Simulation summary

formula, symmetry, system, theory, remark, result
Mo (molybdenum), "Im3̄m, cubic", "Mg-C pair (Mg on Mo's site and interstitial C), 108-site supercell, 3.50 Å apart, sharing 2 host neighbours, C beside 6 Mo", RPBE on rescaled r2SCAN geometries, "not checked against measurements; the interaction reaches far, so further shells and periodic images may matter", Eb (positive if bound) 0.219 eV
a single Cl adatom on bare MgO(100), -, -, transition-state theory on PBEsol with r2SCAN+rVV10's prefactor, the same calculation in r2SCAN+rVV10 missed its lab check on barriers, "rate constant k_hop(25 °C) per path, easiest direction 2.2e+08 s⁻¹; rate constant k_hop(100 °C) per path, easiest direction 1.3e+09 s⁻¹; rate constant k_hop(250 °C) per path, easiest direction 9.4e+09 s⁻¹; rate constant k_hop(400 °C) per path, easiest direction 2.9e+10 s⁻¹"
reaction Cu(acac)2* → Cu(CH3C(O)CHC(CH2)O)(acac)* + H* on Al/Cu-terminated η2-CuAl(001) (axes b < c < a), -, acac: acetylacetonate, harmonic transition-state theory on rev-vdW-DF2, this method missed its lab check on barriers; it probably has a faster way to split, "log10 kf(200 °C) in s⁻¹ 5.2; log10 kf(300 °C) in s⁻¹ 6.2; log10 kf(400 °C) in s⁻¹ 7.0; log₁₀(k_−1/s⁻¹), reverse step, per site with θ = 1 for each reacting adsorbate, T = 300 °C 0.6; log10 of the reaction probability per gas-surface collision at 300 °C 0.0"
galena (lead sulfide), "Fm3̄m, cubic", Clᵢ, r2SCAN+rVV10, the guest may have taken a host atom's site, QTAIM charge of the Cl atom with the defect in the +1 charge state -0.72 e
ferroelectric orthorhombic (Pca2_1) Hf₀.₅Zr₀.₅O₂(001) sandwiched between short-circuited Ni(001) electrodes, -, "10 cation planes thick, ordered alloy, fcc Ni strained to fit the film, abrupt single-domain model, polarization counted from cubic fluorite", RPBE on r2SCAN+rVV10 geometries, the same calculation in HSE06 missed its lab check, Φn (P pointing away from the interface) 1.76 eV; electron Schottky barrier height with polarization pointing toward the interface 2.23 eV; depth of the valence-band maximum below the electrode Fermi level (P away from the interface) 2.38 eV; hole Schottky barrier height with polarization pointing toward the interface 1.91 eV
α-quartz GeO2, P3121, "N on O's site next to N on O's site, in its lowest form at each charge", HSE06, the supercell may bias an open shell's anisotropy; not checked against measurements, "P_min (q = +1, EF at VBM), lowest principal value of the elastic dipole tensor Pij (P > 0 for expansion) -14.2 eV; intermediate principal value of the force dipole tensor (elastic dipole, positive for dilation of the crystal) in the +1 charge state, EF at the valence band top -4.4 eV; highest principal component of the elastic dipole tensor, P_max (charge state +1, Fermi level at the valence band maximum, positive for expansion of the host) 2.9 eV"
rocksalt MgO with 2 Zr_Mg and 2 V_Mg per 16 f.u., -, "lowest arrangement found, stress-free, space group C2/m, pseudocubic axes a ≤ b ≤ c, single domain at 0 K and fixed strain", PBEsol, "the same calculation in r2SCAN+rVV10 missed its lab check; r2SCAN+rVV10 misses the rise in permittivity seen in real (Be,Mg)O films", smallest eigenvalue of the static dielectric tensor 10.6; intermediate principal static dielectric constant 14.4; maximum static dielectric eigenvalue ε_max 15.9
Si, Fd-3m, "Ge on Si's site at the perfect 60° dislocation, Burgers vector 1/2⟨110⟩, line along ⟨110⟩, glide plane (111), core structure: glide set, with a 5/7 ring and its core atoms paired along the line, one defect per 15.4 Å of line", HSE06 on r2SCAN geometries, the same calculation in r2SCAN missed its lab check, binding energy to the dislocation (positive = attractive) at a Fermi level 0.23 eV above the VBM 0.17 eV; binding energy to the dislocation (positive = attractive) at a Fermi level 0.73 eV above the VBM 0.17 eV
interstitial H in amorphous In2O3 (in cells of 150 atoms), -, "charge -1, as a hydroxyl whose O is bonded to In at 2.09 Å, In at 2.16 Å, with the next O 2.25 Å from H", r2SCAN, a learned potential made the glass; this method's wavenumbers just missed their lab check, ν_O-H (harmonic) 3701 cm-1; O–H bond length 0.968 Å; Bader charge of the hydrogen atom 0.58 e
MoBr₄ adsorbate on tetragonal MoSi₂(112) (Si termination) precovered with CH₃ at 6.5 nm⁻², -, 1.24 nm² cell, rev-vdW-DF2, "the surface itself rearranges; the layer rearranges into a higher form than its reference, and a lower one may exist; an adsorbed state may be short-lived; the layer has a lower arrangement that the search missed; may include a further rebuilding of the surface", Bader net charge Q_ads -0.16 e; work-function difference between the surface with and without the adsorbate 0.61 eV; highest unscaled harmonic adsorbate frequency ω_max 303 cm-1
Ga-for-W substitution in amorphous WSi₂, -, mean over sites, r2SCAN, a learned potential made the glass, QB(Ga) 0.19 e; volume assigned to gallium by Bader partitioning of the charge density 13.5 Å3; magnetic moment of Ga 0 μ_B; separation of the gallium atom from its closest neighbor 2.48 Å
cubic strontium titanate, -, Na_Ti, r2SCAN with HSE06 band edges, a charge may not be stable; a further charge may be stable, q_max (stable charge states) 1 e
"Al/Al(111), single adatom at a B-type step with alternating Al and Ti edge atoms", -, -, transition-state theory on PBEsol, the same calculation in r2SCAN+rVV10 missed its lab check on barriers; the added element's arrangement is assumed, step-down hop rate per path at 25 °C 840000 s⁻¹; step-down hop rate per path at 100 °C 1.7e+07 s⁻¹; step-down hop rate per path at 250 °C 5.4e+08 s⁻¹; step-down hop rate per path at 400 °C 3.7e+09 s⁻¹
"free-standing α-Al₂O₃(0001) thin film (corundum, R3̄c, 7 cation layers)", -, "indexed on a 4.8 × 4.8 × 13.0 Å cell, 2×2 cell, bare, doped with 1 Ga for Al per 78 Å² cell, dopants in the second cation layer", one-shot HSE06 on r2SCAN+rVV10 orbitals and geometries, the same calculation in r2SCAN+rVV10 missed its lab check, "E(Ga at site) − E(Ga at mid-film), negative if favorable 0.025 eV per Ga"
"free-standing ZrO₂ slab (parent phase: tetragonal P42/nmc, orientation: (101), cation layers: 6)", -, "indexed on a 3.6 × 3.6 × 5.2 Å cell, bare, doped with 2 In for Zr and 1 O vacancy per 45 Å² cell, dopants in the second cation layer", PBEsol on r2SCAN+rVV10 geometries, the same calculation in r2SCAN+rVV10 missed its lab check; the doped film is only metastable with the dopants in the middle; includes a rearrangement of a face with the dopants in the middle, "In segregation energy relative to the film centre, negative when favourable -0.401 eV per In"
a 4-atom Zn cluster on monolayer 1T-SnS2, -, "lowest form found, unreacted with the surface", r2SCAN+rVV10, this method missed its lab check; the flat form isn't level, per-atom energy with the bulk metal as zero 0.79 eV; energy released per atom on forming the adsorbed cluster from free gas-phase atoms (positive if exothermic) 0.89 eV; binding energy relative to separate adsorbed clusters of 2 and 2 atoms (positive if bound) 0.45 eV
β-gallium oxide, -, "Li_Ga-F_O complex, charge +2, spin 3/2, on the Ga site with 4 O at a mean 1.84 Å and the O site with 4 Ga at a mean 2.01 Å, about Cs symmetry, nucleus: F with 1 Li at 1.79 Å and 1 Ga at 2.10 Å, part of the defect, 3.24 Å from the atom with the most spin", PBEsol on HSE06 geometries, the ground state is unsure, spin-up minus spin-down electron count in the atom's Voronoi cell 0.000 electrons
SnO (tin monoxide), "P4/nmm, tetragonal", "cleavage on the (001) plane, litharge structure, cut between atomic planes 2.48 Å apart, with Sn outermost on both sides", r2SCAN+rVV10, -, rigid decohesion energy at an opening of 0.15 Å 0.008 J m-2; rigid decohesion energy at an opening of 0.3 Å 0.028 J m-2; rigid decohesion energy at an opening of 0.45 Å 0.055 J m-2; rigid decohesion energy at an opening of 0.6 Å 0.085 J m-2; rigid decohesion energy at an opening of 0.8 Å 0.127 J m-2; rigid decohesion energy at an opening of 1.05 Å 0.178 J m-2
homogeneous gas-phase protolytic reaction between Ta(CH₃O)₅ and HCl producing Ta(CH₃O)₄Cl and CH₃OH, -, -, PBE0-D3(BJ)//ωB97X-D3(BJ), the same calculation in ωB97M-V missed its lab check on transition metals' reaction enthalpies, enthalpy of reaction at 298 K -35.9 kJ/mol
a single Zn adatom at a close-packed step of Nb(110), -, -, RPBE, the slab's magnetism may be an artefact, relative energy of the lower-edge step site (terrace = 0) -0.482 eV
α-Al2O3, R-3c, "Y on Al's site next to a vacancy of O, net spin 0 μB at charge 0 and 1 μB at charge -1", HSE06, -, ΔQ in the one-dimensional configuration coordinate diagram (0/-1) 1.86 amu^½ Å; largest atomic displacement between the 0 and -1 charge states 0.17 Å
gas-phase dissociation MnEt(CO)5⁻ → Mn(CO)5⁻ + C2H5, -, -, ωB97M-V//ωB97X-D3(BJ), not checked against measurements; far from the other functionals; the double hybrid and the other functionals disagree, ΔE of dissociation at 0 K -0.03 eV
zinc blende GaN co-doped with 2.08% Li and 4.17% Hf on the cation sites, -, "stress-free, one quasi-random Ga45Hf2LiN48 cell", LDA, not checked against measurements, relative energy (wurtzite phase = 0) 20.9 meV per formula unit
"wurtzite ZnO(101̄0) surface, hydroxylated to 3.0 terminal OH nm⁻² and 3.0 bridging OH nm⁻², with 3.0 H₂O nm⁻²", -, "reaction O-H* + Si2Cl6 → O-Si(SiCl3)Cl2* + HCl (first ligand exchange; SiCl3 = trichlorosilyl), 1.34 nm² cell", transition-state theory on rev-vdW-DF2//r2SCAN+rVV10, r2SCAN+rVV10 missed its lab check on barriers; a barrierless path may exist; a lower path may exist; a more strongly bound state lies off this path, "log10[k(100 °C)/s⁻¹], starting from the adsorbed state 7.3; log10[k(200 °C)/s⁻¹], starting from the adsorbed state 8.5; log10[k(300 °C)/s⁻¹], starting from the adsorbed state 9.2; log10[k(400 °C)/s⁻¹], starting from the adsorbed state 9.7"
polar orthorhombic hafnium oxide, "Pca2₁, orthorhombic", "Ti_Hf-Sr_Hf complex, in its lowest form at each charge", r2SCAN, the pair may not be bound; its two charges lie on unlike sites or axes; not checked against measurements, "(3−/2−) charge transition level above the VBM 3.68 eV; pressure coefficient of ε(-2/-3) − EV 24 meV/GPa; shift per unit pressure of the (-2/-3) trap depth measured from the conduction band edge, EC − ET -13 meV/GPa"
amorphous In-Zn-O with In:Zn = 1:5, -, "O atom (neighbours Zn at 1.97 Å (which has 4 O), Zn at 1.98 Å (4 O), Zn at 1.99 Å (4 O), In at 2.10 Å (5 O); 3.58 Å from the defect) at an O vacancy (charge +2; the missing O was bonded to 1 In and 2 Zn; nearest metals In at 2.1 Å, Zn at 2.3 Å, Zn at 2.4 Å, Zn at 3.1 Å and Zn at 3.1 Å)", r2SCAN ΔSCF, "not checked against measurements; a learned potential made the glass; without the cell's charged background, about 0.2 eV higher per unit of positive charge", ΔBE(O 1s) relative to the O mean in the defect-free film 0.10 eV
"amorphous multicomponent oxide with In, Ga and Zn cations in a mole ratio of 3:1:1", -, "O atom (bonded to 3 In at 2.07 to 2.16 Å), defect-free, quenched sample 8", r2SCAN with semicore states, such values missed their lab check; a learned potential made the glass, C_Q(¹⁷O) 3.71 MHz
gaseous CoF(iPr-amd), -, "name: (N,N'-diisopropylacetamidinato)fluorocobalt", binary-encounter-Bethe (BEB) theory on G0W0 levels//ωB97X-D3(BJ), not checked against measurements, Maxwellian electron-impact ionization rate coefficient at Te = 2 eV 6.6e-16 m³/s; Maxwellian electron-impact ionization rate coefficient at Te = 3 eV 5.2e-15 m³/s; Maxwellian electron-impact ionization rate coefficient at Te = 5 eV 3.5e-14 m³/s; Maxwellian electron-impact ionization rate coefficient at Te = 10 eV 1.9e-13 m³/s
(0001)-oriented β-Si₃N₄ with surface concentrations of 6.0 × 10¹⁴ OH/cm² and 6.0 × 10¹⁴ NH/cm², -, "C atom (bonded to H, O and 2 C) of intact adsorbed AlMe2(OiPr), coverage 0.67 per nm²", r2SCAN ΔSCF on r2SCAN+rVV10 geometries, "not checked against measurements; the surface is metastable, as it has a lower form", "shift in carbon 1s binding energy from that of carbon bonded to H, O and 2 C in an isolated AlMe2(OiPr) molecule -0.18 eV; initial-state part of the C 1s shift (relative to C bonded to H, O and 2 C in gaseous AlMe2(OiPr)) 0.71 eV; final-state effect on the C 1s binding-energy shift with respect to C bonded to H, O and 2 C in gaseous dimethylaluminum isopropoxide -0.89 eV"
Al(N(CH3)2)(acac) adsorbed on Al/Cu-terminated θ-CuAl2(101), -, acac: acetylacetonate, RPBE//rev-vdW-DF2, the same calculation in rev-vdW-DF2 missed its lab check, "formation energy (reference states: Al(s), CH₄(g), H₂O(g), NH₃(g), H₂(g)) 6.71 eV"
shorted MIM capacitor with a wurtzite Al₀.₆₇Sc₀.₃₃N(0001) layer and SrIrO₃(001) electrodes (IrO₂ termination), -, "8 cation planes thick, ordered alloy with zigzag chains of the rarer cation, cubic perovskite SrIrO3 strained to fit the film, single domain, polarity named as it started, at the interface that the polarization points away from", r2SCAN+rVV10, "not checked against measurements; the electrode is strained by up to 5.1%; the film didn't stay uniform, so its phase and any polarization are only the starting ones; an electrode reconstructed; an interface reacted; the film reconstructed here", "areal number density of film N to electrode Sr contacts 1.2 per nm²; shortest N(film)–Sr(electrode) distance 2.54 Å; average N–Sr contact length (N in the film, Sr in the electrode) 2.54 Å; areal number density of film Sc to electrode Ir contacts 10.9 per nm²; shortest Sc(film)–Ir(electrode) distance 2.78 Å; average Sc–Ir contact length (Sc in the film, Ir in the electrode) 3.12 Å"
"P42/nmc-phase HfO₂ whose cation sites are 12.5% Sc and whose O sites are 3.12% vacant, the vacancies compensating the dopant", -, "clamped to the polar phase's (111) plane at -2% biaxial strain, in its own lowest orientation, one quasi-random Hf28Sc4O62 cell", LDA, "the same calculation in r2SCAN+rVV10 missed its lab check; the tetragonal cell is distorted, and is tetragonal only on average", energy above the polar Pca2_1 film -17.9 meV per formula unit